{"compound": "β-phase Si3N4(0001) at coverages of 6.0 NH2 nm⁻² and 6.0 NH nm⁻²", "system": "reaction N-H* + Si3H8 → N-SiH2(SiH3)* + SiH4 (first ligand exchange), 1.50 nm² cell", "method": "r2SCAN+rVV10", "remark": "the saddle covers only part of the step", "ZPE correction to the activation energy relative to the adsorbed state [eV]": -0.12, "change in zero-point energy from the separated reactants to the transition state [eV]": -0.08}
{"compound": "MoSi2", "space_group": "I4/mmm", "system": "rhodium on the silicon site", "method": "DFT (r2SCAN)", "remark": "not checked against measurements; may not be converged with the cell's size", "heat of solution of rhodium (references: bulk Rh and bulk Si) [eV]": 2.71}
{"compound": "amorphous In-Ga-Zn-O (In:Ga:Zn = 5:1:3)", "system": "O atom (bonded to 2 In and 1 Zn; 3.85 Å from the defect) at an O vacancy holding one H (charge -1; as H on metal; the missing O was bonded to 4 In; nearest metals In at 1.8 Å, In at 1.9 Å, In at 2.1 Å, In at 2.8 Å and Ga at 3.7 Å)", "method": "DFT (r2SCAN)", "remark": "not checked against measurements; a learned potential made the glass; it may ionize in a larger cell; metals trap two of the electrons, and in HSE06 such forms are almost never as stable as charge +1; without the cell's charged background, about 0.2 eV higher per unit of positive charge; with the core hole its sign may differ", "O 1s XPS binding energy shift (initial-state approximation) referenced to the mean of all O sites in the defect-free film [eV]": -0.72, "O 1s binding energy shift without final-state effects, relative to the same atom in the absence of the defect [eV]": -0.04}
{"compound": "deposition of HfSi(s) from HfCl4(g) and 6 SiH2I2(g), releasing 3 SiI4(g), 2 SiCl2(g) and 6 H2(g)", "method": "rev-vdW-DF2", "remark": "this method missed its lab check, putting depositions too far uphill", "electronic contribution to the reaction energy [eV]": 3.35, "free energy change of the reaction at 200 °C, 1 bar of each gas [eV]": 1.33, "free energy change of the reaction at 300 °C, 1 bar of each gas [eV]": 0.96, "free energy change of the reaction at 400 °C, 1 bar of each gas [eV]": 0.59}
{"compound": "surface reaction CH3CH(CH2)N_ads → CH3CH(CH)N_ads + H_ads on CoSi2(110), Co/Si termination", "method": "rev-vdW-DF2", "C-H separation at the saddle point for the dissociating bond [Å]": 1.79, "ν_imag of the transition state (magnitude, slab frozen) [1/cm]": 649, "q_Bader(ads) at the TS [e]": -2.21, "ZPVE correction to the forward barrier height [eV]": -0.12}
{"compound": "a-In-Ga-O (cation ratio In:Ga = 1:5)", "system": "Ga atom (bonded to 4 O; 3.03 Å from the defect) at interstitial H (charge -1; as H on metal; nearest metals Ga at 1.5 Å, Ga at 3.0 Å, Ga at 3.0 Å, Ga at 3.2 Å and Ga at 3.3 Å)", "method": "DFT (r2SCAN)", "remark": "such values missed their lab check; a learned potential made the glass; usually not the lowest form at this charge", "quadrupole interaction constant C_Q of the ⁷¹Ga nucleus [MHz]": -22.9, "quadrupolar asymmetry parameter η_Q": 0.79}
{"compound": "MoO2Cl2 adsorbed on hydroxylated monoclinic ZrO2(-111), with 2.3 terminal OH, 2.3 bridging OH and 2.3 H2O per nm²", "system": "coverage 0.75 per nm², intact", "method": "HSE06-D3//r2SCAN+rVV10", "remark": "not checked against measurements; a bond of the surface opens", "E_ad (negative values indicate attraction to the surface) [eV]": -2.30}
{"compound": "the reaction Si2H6* → 2 SiH3* on Ru/Si-terminated CsCl-type RuSi(110) precovered with 2.1 tmm per nm²", "system": "0.97 nm² cell, tmm: trimethylenemethane", "method": "RPBE//rev-vdW-DF2", "reverse activation barrier from the separately adsorbed products [eV]": 1.44, "saddle-point energy with respect to the gaseous reactant [eV]": -0.42, "change in transition-state energy from the clean surface, with both energies relative to the gas [eV]": 0.42}
{"compound": "an O vacancy near the interface of amorphous ZrO2 on amorphous Al2O3", "system": "1.8 Å into the amorphous ZrO2 from interface 1", "method": "DFT (r2SCAN)", "remark": "one site in one model; the glass itself may hold the carrier; a lower structure may be missing; the same calculation in HSE06 missed its lab check", "Fermi level above the amorphous ZrO2 VBM at which charge states +2 and +1 have equal formation energy [eV]": 3.66}
{"compound": "aqueous conversion of [WO2(C2H4NO2)(OH)2]⁻ (distorted octahedral, singlet, ligand bound by 1 O on N and 1 carbonyl O, protonated at amide N) to [WO3(C2H4NO2)]⁻ (trigonal bipyramidal, singlet, ligand bound by 1 O on N and 1 carbonyl O, protonated at amide N)", "system": "balanced by liquid water; ligand, in any protonation state: acetohydroxamate", "method": "LC-ωPBE-D3(BJ)/SMD//B3LYP-D4 with no outer waters", "remark": "not checked against measurements", "ΔG⦵ at 25 °C [kJ mol⁻¹]": 2.5}
{"compound": "zinc-blende BAs", "system": "beryllium–arsenic defect pair (Be_{B}–As_{B}), in its lowest form at each charge", "method": "hybrid DFT (HSE06)", "remark": "not checked against measurements", "relaxation volume at charge -1, Fermi level at the top of the valence band [Å^3]": 22.9, "relaxation volume ΔV_rel of the -1 charge state, Fermi energy at the conduction band edge [Å^3]": 23.9, "min. slope of formation energy vs. (001) biaxial tensile strain across orientational variants of the defect, q = -1, E_F = VBM [meV/%]": -326, "(dE_f/dε_∥)_max over orientations, (001) biaxial strain, tension positive, q = -1, E_F = E_VBM [meV/%]": -298, "strain sensitivity of the defect formation energy under [110] uniaxial tensile stress, signed minimum over orientations (q = -1, Fermi level at VBM) [meV/%]": -188, "maximum strain derivative of the defect formation energy over orientations, uniaxial tension along [110], charge state -1, Fermi level at the VBM [meV/%]": -116}
{"compound": "thermal ALD of Ni on Ni(111) from Ni(EtCp)2, then HI, then H2", "system": "doses: 10 Pa for 2 s then 100 Pa for 10 s then 100 Pa for 10 s, with 5 s purges", "method": "a mean-field microkinetic model on rev-vdW-DF2 (worse than guessing on published processes)", "remark": "this model missed its lab check; the model has no sink for the precursor's carbon, so any that stays limits growth; etching, with solid C favoured; that may be false, as this functional puts deposition too far uphill", "net per-cycle Ni growth at 400 °C [atoms/nm²]": -1.7}
{"compound": "h-BN", "system": "carbon–beryllium defect pair (C_{B}–Be_{B}), at the measured lattice, charge -1, spin 1/2, about Cs symmetry, nucleus: N with 1 C at 1.36 Å, 1 B at 1.41 Å and 1 Be at 1.56 Å, 1.36 Å from the atom with the most spin", "method": "hybrid DFT (HSE06)", "isotropic part of the nitrogen-14 hyperfine tensor [MHz]": -6.96, "dipolar hyperfine coupling T of ¹⁴N (A∥ = A_iso + 2T) [MHz]": 1.53, "C_Q(¹⁴N) [MHz]": -2.70, "electric field gradient asymmetry parameter": 0.86, "net unpaired spin inside the atomic Voronoi polyhedron [electrons]": 0.034, "PAW-sphere s spin population of the atom [electrons]": -0.003}
{"compound": "γ-InSe (R3m) with Si on 3.12% of the In sites (5.3×10²⁰ cm⁻³)", "system": "bulk layered crystal, periodic array of neutral dopants, site beside 3 Se and 1 In (in its layer's upper half, along z), at the undoped r2SCAN+rVV10 lattice, site symmetry 3m, no spin-orbit coupling", "method": "r2SCAN on r2SCAN+rVV10 geometries", "remark": "the same calculation in HSE06 missed its lab check; another form is close in energy, and other methods may prefer it", "c-axis electron conductivity mass of the pristine host under equivalent rigid-band n-type doping [m0]": 0.324, "optical effective mass normal to c of the undoped host at the same electron density in the rigid-band approximation [m0]": 0.357}
{"compound": "ordered Mg0.5Zn0.5O", "space_group": "Pmc21", "system": "nickel on the zinc site, an ordered alloy", "method": "r2SCAN with HSE06 band edges", "remark": "such peaks were too low in GaN; this method missed its lab check on levels", "free-to-bound emission peak (radiative electron capture, initial q = +1) [eV]": 1.13}
{"compound": "amorphous Ga-Zn oxide (Ga:Zn = 1:2)", "system": "Zn atom (bonded to 4 O at 1.95 to 2.04 Å), defect-free, quenched sample 4", "method": "DFT (r2SCAN)", "remark": "such values missed their lab check; a learned potential made the glass", "QCC C_Q for Zn-67 [MHz]": -16.0, "quadrupolar asymmetry parameter η_Q": 0.65}
{"compound": "a-Ga-Zn-O (cation ratio Ga:Zn = 2:1)", "system": "Ga atom (neighbours O at 1.93, 1.97, 1.98, 2.02 and 2.19 Å; H at 1.67 Å; nearest metal Ga at 2.81 Å; 1.67 Å from the defect) at interstitial H (charge -1; as H on metal; nearest metals Ga at 1.7 Å, Zn at 1.8 Å, Ga at 2.2 Å, Zn at 3.0 Å and Ga at 3.1 Å)", "method": "LAK ΔSCF on r2SCAN geometries", "remark": "not checked against measurements; a learned potential made the glass; usually not the lowest form at this charge; without the cell's charged background, about 0.2 eV higher per unit of positive charge", "Ga 2p core-level binding energy shift relative to the Ga average in the defect-free film [eV]": -0.98}
{"compound": "amorphous SiO2 surface with 4.1 OH groups per nm²", "system": "band of the bend of OH bonded to Si (mixed with the motion of the slab's own bonds; the lower in wavenumber of 2 such; one mode per cell) at the reacting site before the step O-H* + SiMe3Cl → O-SiMe2Cl* + CH4, 1.5 nm² cell", "method": "r2SCAN+rVV10", "remark": "such values missed their lab check in r2SCAN+rVV10; one small patch, and a learned potential made the glass; less sure, as it couples to atoms that were held", "harmonic frequency [1/cm]": 830}
{"compound": "tetragonal rutile SnO2", "system": "nickel on the tin site, charge +1, spin 1/2, about C2v symmetry, nucleus: Ni with 6 O at 1.85 to 1.93 Å, part of the defect, 1.93 Å from the atom with the most spin", "method": "hybrid DFT (HSE06)", "net unpaired spin inside the atomic Voronoi polyhedron [electrons]": -0.024, "PAW-sphere s spin population of the atom [electrons]": -0.002, "PAW-sphere p spin population of the atom [electrons]": -0.005, "d-orbital spin population in the atom's PAW sphere [electrons]": -0.018}
{"compound": "amorphous In-Ga-Zn-O (In:Ga:Zn = 1:4:1)", "system": "O atom (bonded to 2 In and 2 Ga; 3.02 Å from the defect) at an O vacancy holding one H (charge +1; as H on metal; the missing O was bonded to 1 In, 2 Ga and 1 Zn; nearest metals Ga at 1.8 Å, In at 2.3 Å, Ga at 2.8 Å, Zn at 2.9 Å and Zn at 3.2 Å)", "method": "LAK on r2SCAN geometries", "remark": "such values missed their lab check; a learned potential made the glass; the sign means little, as η is near 1", "NQCC C_Q for ¹⁷O [MHz]": 1.55}
{"compound": "gaseous ZnH(NH2)", "system": "name: amidohydridozinc", "method": "binary-encounter-Bethe (BEB) theory on G0W0 levels//ωB97X-D3(BJ)", "remark": "not checked against measurements", "electron energy at the peak of the ionisation cross section [eV]": 86}
{"compound": "m-HfO2", "system": "niobium–carbon defect pair (Nb_{Hf}–C_{O}), charge -1, on the O site with 4 Hf at 2.14 to 2.25 Å, atom: Hf with 6 O at 2.05 to 2.27 Å and 1 C at 2.20 Å, 2.2 Å from the defect", "method": "HSE06 ΔSCF on r2SCAN geometries", "remark": "such values missed their lab check, which had only other elements; the frozen core may make Hf's shifts 10 to 20% too large", "Hf 4f binding energy shift with respect to the pristine bulk [eV]": -0.88}
{"compound": "diamond cubic Si", "system": "lithium–zinc defect pair (Li_{i}–Zn_{Si}), charge 0, spin 1/2, about C1 symmetry, nucleus: Si with 4 Si at 2.36 to 2.37 Å, 7.69 Å from the atom with the most spin", "method": "r2SCAN on HSE06 geometries", "remark": "probably depends on the cell's size; the isotropic part lacks core polarization", "isotropic hyperfine constant a(²⁹Si) [MHz]": -9.05, "axial spin-dipolar term b of the ²⁹Si A-tensor (A∥ = a_iso + 2b) [MHz]": -3.13}
{"compound": "wurtzite AlN", "space_group": "P63mc", "system": "Ca on Al's site next to Zr on Al's site, in its lowest form at each charge", "method": "hybrid DFT (HSE06)", "remark": "not checked against measurements", "relaxation volume at charge -1, Fermi level at the top of the valence band [Å^3]": 21.9, "relaxation volume ΔV_rel of the -1 charge state, Fermi energy at the conduction band edge [Å^3]": 14.9, "slope of defect formation energy vs. (001) biaxial tensile strain, charge state -1, Fermi level at VBM [meV/%]": -689, "strain sensitivity of the defect formation energy under [100] uniaxial tensile stress, signed minimum over orientations (q = -1, Fermi level at VBM) [meV/%]": -264, "maximum strain derivative of the defect formation energy over orientations, uniaxial tension along [100], charge state -1, Fermi level at the VBM [meV/%]": -235}
{"compound": "amorphous Ga2O3 (a-Ga2O3)", "system": "O atom (neighbours Ga at 1.79 Å (which has 4 O), Ga at 1.87 Å (5 O), Ga at 1.99 Å (6 O)), defect-free, quenched sample 6, 1 eV broadening, energy scale calibrated to ZnO's measured peak", "method": "r2SCAN with half a core hole", "remark": "not checked against measurements; a learned potential made the glass", "O K-edge XANES peak height (absolute cross section, peak 1 of 2) [Mb]": 1.26, "oxygen K-edge photoabsorption cross section at peak 2 of 2 [Mb]": 1.07}
{"compound": "monoclinic (P21/c) HfO2 with N on 3.12% of the anion sites and compensating vacancies on 1.56% of the O sites", "system": "clamped to the polar phase's (001) plane at 0% biaxial strain, in its own lowest orientation, Hf32O61N2 cell", "method": "DFT (LDA)", "remark": "not checked against measurements", "ε_r^S (static, mean)": 17.4, "clamped out-of-plane static dielectric constant with the long axis normal to the film and the 2-fold axis in-plane": 14.9, "tr(ε_∞)/3": 5.08, "lowest principal low-frequency permittivity at constant strain, electronic plus ionic": 14.6, "ε_2^S (static, ε_1^S ≤ ε_2^S ≤ ε_3^S, principal values)": 18.6, "largest principal static ε_r at constant strain": 19.0}
{"compound": "Si3N4 on the polar faces of GaN", "system": "Ga atom (bonded to 4 N at 1.92 to 1.93 Å; 1.9 Å from the defect's centre; 1.5 Å into the GaN from the interface at the N face (000-1) of GaN) at an N dangling bond (backed by three Ga) (charge 0; spin moment 1 μB; 1.0 Å into the GaN from the interface at the N face (000-1) of GaN) in a stack", "method": "HSE06 ΔSCF", "remark": "atoms' shifts narrowly missed their lab check; one small model of the interface; the mean of any spin-split line", "Ga 2p binding energy shift with respect to the same atom without the defect [eV]": -0.12}
{"compound": "boundary diffusion of F in hcp Ru along the (11-21)[1-100] symmetric tilt boundary", "method": "DFT (r2SCAN)", "remark": "this method missed its lab check", "relative stability of substitutional F (energy above the lowest-energy F state there) [eV]": 0.00, "energy of the F–vacancy complex on Ru sites above the most stable F configuration there [eV]": 0.93, "energy difference between interstitial F and the most stable state of F there [eV]": 1.37}
{"compound": "rock-salt MgO", "system": "fluorine–aluminum defect pair (F_{O}–Al_{Mg}), in its lowest form at each charge", "method": "hybrid DFT (HSE06)", "remark": "not checked against measurements", "relaxation volume in charge state 0 [Å^3]": 10.2, "biaxial strain coefficient of the defect formation energy ((001) plane, tensile positive), lowest value over all orientations, charge state 0 [meV/%]": -191, "biaxial strain coefficient of the defect formation energy ((001) plane, tensile positive), highest value over all orientations, charge state 0 [meV/%]": -52, "strain derivative of the defect formation energy for uniaxial stress along [110] (tensile strain positive), charge state 0, minimum over defect orientations [meV/%]": -113, "strain sensitivity of the defect formation energy under [110] uniaxial tensile stress, signed maximum over orientations (q = 0) [meV/%]": -21}
{"compound": "3C-SiC", "system": "cobalt on the silicon site, net spin 0 μB at charge +1 and 1 μB at charge 0", "method": "DD-r2SCAN", "remark": "a lower electronic state was found; such values missed their lab check", "FWHM at 0 K of the luminescence from electron capture by a centre of charge +1 [eV]": 0.41, "spectral width of the emission at T = 0 K (h⁺ capture, initial q = 0) [eV]": 0.42}
{"compound": "interstitial chlorine in amorphous indium gallium oxide (In:Ga = 3:1)", "system": "at a site where it rests at charge -1 as a chloride ion, with Cl bonded to In at 2.63 Å, In at 2.63 Å, In at 2.75 Å, In at 2.85 Å, Fermi level at the conduction band minimum, against ½Cl2", "method": "DFT (r2SCAN)", "remark": "a learned potential made the glass; not checked against measurements; one site in one model; includes a lasting rearrangement of the glass", "formation energy of the defect in the -1 charge state [eV]": -0.12}
{"compound": "amorphous In-Ga-Zn-O (In:Ga:Zn = 10:1:1)", "system": "O atom (bonded to 2 In and 1 Ga at 1.82 to 2.16 Å), defect-free, quenched sample 5", "method": "HSE06 on r2SCAN geometries", "remark": "such values missed their lab check; a learned potential made the glass", "NQCC C_Q for ¹⁷O [MHz]": 5.39}